## hexagonal WTe$_2$ (tungsten ditelluride) (space group #187)
HISS results
remark: doubtful
m$_e$*: 0.40 m_0

## monoclinic MnCuSrTe$_3$ (001) (space group #11), 9.0-Å-thick slab
HISS results
N(E) within ~0.2 eV of E$_F$: 0.331 states/eV per atom
spin polarisation of the electronic states near the Fermi level: 79.85 %
largest local spin magnetic moment μ$_{spin}$: 4.602 μ_B

## Y2IrNiAl (space group Imm2), neutral Ir vacancy, 30-atom cell, from the pure elements
BEEF-vdW results
remark: doubtful: it includes the strain energy of another functional's geometry
ΔE$_f$: 2.58 eV

## tetragonal ordered Sn$_{0.5}$Si$_{0.5}$C$_3$ (space group #82)
r²SCAN results
calculated band gap E$_g$: 1.75 eV

## tetragonal Al$_2$Ag$_2$La (100) (space group #129), 11.0-Å-thick slab
HSEsol results
calculated band gap E$_g$: 0.00 eV

## tetragonal ordered Zr$_{0.5}$Ti$_{0.5}$Fe (space group #123)
HSE results
remark: doubtful: it includes the strain energy of another functional's geometry
heat of formation: 0.15 eV/atom

## orthorhombic Al$_4$CO$_4$ (aluminum tetraoxycarbide) (space group #36), Nb on the Al site (site 3 of 3), with 12.5% niobium
MS2 results
cell spin magnetic moment: 2 μ_B

## Zr4CuAs (space group P4/mcc)
r2SCAN+SOC results
N(E) within ~0.4 eV of E$_F$: 0.837 states/eV per atom

## tetragonal IrTiO$_4$ (110) (space group #109), 4.6-Å-thick slab
PBEsol+DMFT results
maximum long-time d-shell magnetic moment in the paramagnetic phase: 0.000 μ_B
largest instantaneous d-electron local moment: 1.192 μ_B
mass enhancement factor: 1.003

## orthorhombic AlIr$_5$ (space group #65)
r²SCAN results
N(E) within ~0.4 eV of E$_F$: 0.810 states/eV per atom

## Al$_8$Cu, (100) film, approximately 8 Å thick, {110} in cubic notation, with titanium replacing the outermost aluminum
GGA-PBEsol results
N(E) within ~0.2 eV of E$_F$: 0.931 states/eV per atom

## Sc2Te3 (space group P21/m)
MS1 results
calculated direct gap E$_g$,dir: 0.696 eV

## monoclinic MgCa$_4$ (space group #9), neutral interstitial N atom, Ca-rich environment, 30 atoms per supercell
r²SCAN results
ΔE$_f$: -2.25 eV

## orthorhombic Ru$_2$BaGe$_2$ (space group #70), neutral Ru-on-Ge antisite defect, periodic cell with 30 atoms
r2SCAN+SOC results
N(E) within ~0.4 eV of E$_F$: 0.438 states/eV per atom

## LiBi4Nb3O14 (space group C2/c), neutral O vacancy (site 3 of 7), 44-atom cell, from the pure elements
GGA-PBEsol results
ΔE$_f$: 4.45 eV

## Ti2Ru4PtAl3 (space group Cm)
rev-vdW-DF2 results
N(E) within ~0.4 eV of E$_F$: 0.373 states/eV per atom